Calculated properties

## MgZnO₂ [I4₁/amd, #141]
DFT (r2SCAN) results
shear modulus: 101 GPa
Young's modulus: 255 GPa

## Ag₄Bi₂O₅ [Pnna, #52]
r2SCAN+rVV10 results
shear modulus: 20 GPa
Young's modulus: 54 GPa